First-principles data

1. (2×1) reconstruction of clean Si(001), band of the symmetric Ge-Si stretch of SiH2 bonded to two Ge (one mode per cell) at the reacting site after the step SiH2(g) → SiH2* (at neighbouring atoms of two dimers in one row (bare Ge and bare Ge)), cell area 2.4 nm²: r2SCAN+rVV10 (remark: the product may have lower forms; less sure, as it couples to atoms that were held) ω_harm 312 cm-1, harmonic freq. (deuterated, H → D) 304 cm-1
2. amorphous SiO2 with a surface OH density of 4.1 nm⁻², band of the Si-O stretch of OH bonded to Si (mixed with the motion of the slab's own bonds; bend of OH bonded to Si; the lower in wavenumber of 2 such; 3 modes per cell) at the reacting site after the step O-H* + HfCl4 → O-HfCl3* + HCl, cell area 1.5 nm²: r2SCAN+rVV10 (remark: such values missed their lab check in r2SCAN+rVV10; one small patch, and a learned potential made the glass; the product may have lower forms) mean harmonic wavenumber weighted by IR intensity 972 cm-1, harmonic freq. (deuterated, H → D) 904 cm-1
3. gaseous POF2, name: difluorooxophosphorus: ωB97X-D3(BJ) harmonic frequency ω_1 (of 6 modes, lowest first) 357 cm-1, harmonic frequency ω_2 (of 6 modes, lowest first) 361 cm-1, harmonic frequency ω_3 (of 6 modes, lowest first) 464 cm-1, harmonic frequency ω_4 (of 6 modes, lowest first) 858 cm-1, harmonic frequency ω_5 (of 6 modes, lowest first) 903 cm-1, harmonic frequency ω_6 (of 6 modes, lowest first) 1300 cm-1
4. β-Si3N4(0001) (NH2: 6.0 nm⁻², NH: 6.0 nm⁻²), band of the umbrella of CH3 bonded to Si (2 modes per cell) at the reacting site after the step N-H* + SiMe3(NMe2) → N-SiMe2(NMe2)* + CH4, cell area 1.5 nm²: DFT-PBEsol (remark: such values missed their lab check in r2SCAN+rVV10; the product may have lower forms) mean harmonic wavenumber weighted by IR intensity 1205 cm-1